First-principles data

Task: estimate the RPBE on r²SCAN+rVV10 geometries result for the short-circuited Ru(0001)/Pca2_1-Hf0.5Zr0.5O2(111)/Ru(0001) heterostructure (6 cation planes thick, ordered alloy, hcp Ru strained to fit the film, abrupt single-domain model, polarization counted from cubic fluorite, with Zr in place of all the outermost cations at its top interface, polarized away from the top interface) (remark: not checked against measurements).
Answer: out-of-plane electric field in the film (negative if it opposes the polarization) 1.1 MV/cm